Computed values

## cubic strontium hexafluorogermanate (SrGeF6) (space group Fm-3m)
r²SCAN results
Hill-averaged shear modulus GH: 20.64 GPa
Young's modulus E in the Hill approximation: 55.08 GPa
elastic tensor component C11: 145.3 GPa
elastic tensor component C12: 10.31 GPa
elastic tensor component C44: 6.61 GPa